Computed values

Task: estimate the ωB97M-V/SMD//B3LYP-D4 result for the wet-chemical oxidation of the Ge-Ge bond in a GeH₂(OH)-GeH₃ cluster representing germanium by aqueous PAA (peracetic acid) (stepwise oxidation mechanism, 3 additional explicit waters, etchant concentration 1 mol/L) (remark: this method missed its lab check; B3LYP-D4 and ωB97M-V disagree, so the saddle may be misplaced; probably too high, as this functional overestimates saddles with a long O-O bond; ωB97M-V's barriers for Ge and SiGe are far above those from measured etch rates).
Answer: ΔG‡ component at 25 °C from the electronic energy in vacuum 64.9 kJ mol⁻¹, implicit-solvent correction to the activation free energy at 25 °C -6.0 kJ mol⁻¹, vibrational zero-point term in the activation Gibbs energy at T = 25 °C 1.9 kJ mol⁻¹, thermal contribution to the activation enthalpy (excluding zero-point energy) at 25 °C 2.3 kJ mol⁻¹ and contribution of the entropy of activation to ΔG‡ at 25 °C (−TΔS‡) 46.6 kJ mol⁻¹

Task: estimate the PBE0-D3(BJ) on r2SCAN+rVV10 geometries result for the reaction Ti-O + NH3 → Ti-NH2 + H-O of one molecule with one Ti-O bond in non-crystalline TiO₂ (for one 1.78 Å Ti–O bond chosen for its low-energy transition state, attacked Ti coordinated by 5 O, leaving O by 2 Ti, Ti–O–Ti angle 131°) (remark: the same calculation in r2SCAN+rVV10 missed its lab check on reaction energies; a learned potential made the glass; other bonds change too; the search is unsure in glasses with a metal; the attacked bond doesn't fully break).
Answer: ΔrE relative to the infinitely separated molecule and glass, negative if exoergic -0.26 eV

Q: What does LC-ωPBE + transition-state theory with a kT/h prefactor give for a 2Si+1Ga-backed N dangling-bond trap near Si₃N₄ on polar-face Al₀.₂₅Ga₀.₇₅N (1.4 Å into the amorphous Si3N4 from interface 1, the metal face, (0001), of Al0.25Ga0.75N against Si3N4, total charge 0, reaction: N• + H2 → N-H + H) (remark: one path at one site in one model; the dangling bond's spin starts on another atom; an end point may not be fully relaxed; not checked against measurements)?
A: The common logarithm of the forward rate coefficient in s⁻¹, with zero-point correction, at 125 °C is 4.3, the common logarithm of the forward rate coefficient in s⁻¹, with zero-point correction, at 400 °C is 8.1, the base-10 logarithm of the reverse rate constant (s⁻¹) including zero-point energy at 125 °C is 2.6 and the base-10 logarithm of the reverse rate constant (s⁻¹) including zero-point energy at 400 °C is 7.0.

Task: estimate the r2SCAN molecular dynamics result for one impact of a neutral 15 eV Ar atom on Si(100)-(2×1) with Br-saturated dimers (1 Br on each dimer Si) (incident along the normal, aimed at a point 0.1 Å from the highest atom, which is Br, on a line that passes 0.10 Å from Br 2.1 Å above the top and 0.70 Å from Si at the top, slab at 0 K, depths below the host's highest atom, negative above it) (remark: one trajectory, not a mean).
Answer: change in potential energy ΔU at t = 1.3 fs -0.01 eV, change in potential energy ΔU at t = 8.9 fs 0.03 eV, change in potential energy ΔU at t = 16.6 fs 0.64 eV, change in potential energy ΔU at t = 24.8 fs 4.92 eV, change in potential energy ΔU at t = 33 fs 10.77 eV and change in potential energy ΔU at t = 48.1 fs 2.83 eV